According to r²SCAN, Al$_2$Se$_3$S$_2$ (space group Cm, no. 8) (at the lattice parameters of Ga$_2$Se$_3$S$_2$) has a bulk elastic modulus of 23 GPa.
According to PBEsol, the Fe-Rh-Ga compound FeRh$_2$Ga (space group P4/mmm, no. 123) has a bulk elastic modulus of 219 GPa.
According to HISS, NaBiTi2O6 (space group P4mm) has a bulk elastic modulus of 72 GPa.
According to PET-OMAD-S (machine-learned potential), Sn$_2$Ge$_5$S$_7$ (space group R$\bar{3}$m, no. 166) has a bulk elastic modulus of 67 GPa.
According to HSE06, thallium ytterbium bromide (TlYbBr$_3$) (space group Pm$\bar{3}$m, no. 221) has a bulk elastic modulus of 24 GPa.
At the PBEsol level, the Sr-Mn-Al compound SrMnAl$_3$ (space group Pm$\bar{3}$m, no. 221) shows a bulk elastic modulus of 75 GPa.
According to BEEF-vdW, CuTlS2 (space group P-4m2) has a bulk elastic modulus of 51 GPa.
At the HSE06 level, Li$_2$Ga$_2$SiS$_6$ (space group Cc, no. 9) shows a bulk elastic modulus of 33 GPa.
At the PBEsol level, the Nb-Pt compound NbPt (space group Pnma, no. 62) shows a bulk elastic modulus of 242 GPa.
At the PBEsol level, CaSnN2 (space group No. 59) shows a bulk elastic modulus of 100 GPa.
According to PET-OMat-S (machine-learned potential), the Mg-Hf-Sc compound Mg$_2$Hf$_2$Sc (space group I4/mmm, no. 139) has a bulk elastic modulus of 65 GPa.
At the PET-MAD-S 1.6 (machine-learned potential) level, PbNbF6 (space group Fm-3m) shows a bulk elastic modulus of 53 GPa.
At the PET-OMat-S (machine-learned potential) level, FePtSe4 (space group P21/c) shows a bulk elastic modulus of 107 GPa.
At the r²SCAN level, lithium titanium niobium oxide (Li$_2$Ti$_3$NbO$_8$) (space group P4$_3$32, no. 212) shows a bulk elastic modulus of 136 GPa.
According to r²SCAN, the Fe-Cu compound FeCu$_3$ (space group I4/mmm, no. 139) has a bulk elastic modulus of 157 GPa.
At the r²SCAN level, AuAg4In (space group Cmmm) shows a bulk elastic modulus of 103 GPa.